the reaction Rh(cod)(Cp)* → Rh(Cp)* + cod* on Rh(111) precovered with 5.7 NH per nm² (1.57 nm² cell, cod: 1,5-cyclooctadiene) was studied in rev-vdW-DF2 (remark: this method missed its lab check on clean surfaces' barriers; DFT didn't follow the whole path), where its E_TS − E_IS, with the adsorbed reactant as initial state equals 2.38 eV and its transition-state energy referenced to the vapor-phase reactant equals 1.33 eV. The reaction GeH2* → GeH* + H* (decomposition of an adsorbed fragment; the group's H moves to a surface Ge atom that is two bonds from its site) bridging the two atoms of one dimer (Ge and Ge) on clean Ge(001)-(2×1) apart from the reaction site (2.56 nm² cell) was studied in HSE06-D3(BJ)//r²SCAN+rVV10 (remark: r2SCAN+rVV10 missed its lab check on barriers), where its reaction barrier equals 1.14 eV and its reverse reaction barrier equals 1.21 eV. a substrate-free HfO2 film 6 cation layers thick, cut parallel to the (110) plane of the tetragonal P42/nmc crystal (indexed on a 3.6 × 3.6 × 5.2 Å cell, with 2 HF taken up on each face per 26 Å² cell) was studied in PBEsol on r²SCAN+rVV10 geometries (remark: not checked against measurements; it may have no barrier to the lower form; sensitive to the arrangement of H; only metastable), where its abs. face-to-face vacuum-level offset equals 0.00 eV. Within transition-state theory on RPBE//r²SCAN+rVV10, the etch step (*Si)2GeF2 + HF(g) + H2O(g) → (*Si)GeF3 + *SiH + H2O(g) (HF breaking the Ge-Si back bond, with H2O as the proton's relay; once the site has reacted with 1 HF) on Si0.5Ge0.5(100)-(2×1) surface, each dimer atom capped by one H (at a site where one Ge atom starts bonded to F at 1.74, F at 1.76, Si at 2.39, Si at 2.39 Å, 1.22 nm² cell) (remark: r2SCAN+rVV10 missed its lab check on barriers; a lower path may exist; one random arrangement of the alloy) is found to have a log10 of the unimolecular rate constant in s⁻¹ at 25 °C, adsorbed state to transition state of -19.2. An O atom (bonded to 2 Ga and 1 Zn; 2.69 Å from the defect) at an O vacancy (charge +2; the missing O was bonded to 1 Ga and 2 Zn; nearest metals Zn at 2.1 Å, Zn at 3.1 Å, Zn at 3.3 Å, Zn at 3.4 Å and In at 3.4 Å) in low-density non-crystalline InGaZnO4 (mass density 5.24 g/cm³) was studied in r²SCAN (remark: such values missed their lab check; a learned potential made the glass; includes a lasting rearrangement of the glass), where its ¹⁷O quadrupolar coupling constant C_Q equals 4.97 MHz and its asymmetry η_Q of the quadrupole coupling tensor equals 0.25. SiO2 etching in water (cluster Si(OSiH3)(OH)2-OSiH3, Si-O bond broken by 2 HF) (3 further explicit waters, etchant at 1 mol/L, its parts already together, associative path) was studied in PBE0-D3(BJ)/SMD//B3LYP-D4 (remark: this method missed its lab check), where its G(reactant complex) − G(separated reactants) at 25 °C equals 25.3 kJ/mol, its free energy of TS1 (Si–F formation with H transfer) relative to the isolated reactants at 25 °C equals 65.6 kJ/mol, its G(first intermediate, adduct) − G(separated reactants) at 25 °C equals 44.7 kJ/mol, its free energy of intermediate 2 (an adduct) with respect to the isolated reactants at 25 °C equals 45.4 kJ/mol, its G_rel of the 3rd TS (Si-O bond-breaking step, T = 25 °C, zero at isolated reactants) equals 48.8 kJ/mol and its Gibbs energy ΔG of the post-reactive complex relative to the reactants at infinite separation (25 °C) equals 15.7 kJ/mol. Within ωB97M-V//ωB97X-D3(BJ), gaseous IrI(CO)⁺ (cation of: carbonyliodoiridium) is found to have a ground-state spin multiplicity (2S + 1) of 2. Within transition-state theory on r²SCAN+rVV10, MoO2Cl2 adsorbed on a full inhibitor layer of (dimethylamino)trimethylsilane (bound by SiMe3(NMe2) + H* → SiC3H9* + C2H7N; 2.8 per nm²), less one molecule per cell, on a-SiO2 with a surface OH coverage of 4.1 per nm² (1.45 nm² cell, gas at 10 Pa) (remark: not checked against measurements; one patch of a glass that a learned potential made; the slab has a lower form; with estimated vibrations) is found to have a log10 of the equilibrium site occupancy (fraction of sites) by the intact molecule at 400 °C, neglecting reactions of -9.3.